DFT results

Crystal & Space group & System & Method & Result \\
\hline
Sr2Ga2O5 & Pbca & at 300 K & r²SCAN & lattice thermal conductivity (a) 2.3 W/(m K); lattice thermal conductivity (b) 1.9 W/(m K); lattice thermal conductivity (c) 3.2 W/(m K) \\
4H-GaSe & - & absolute temperature 600 K & r2SCAN+rVV10 & lattice thermal conductivity 7.7 W/(m K); isotopically pure lattice thermal conductivity 7.8 W/(m K); lattice thermal conductivity in 100 nm grains 4.7 W/(m K); lattice thermal diffusivity 4.6 mm²/s; isochoric heat capacity 1.66 MJ/(m³ K); heat capacity weighted anharmonic linewidth percent of frequency 1.8 \\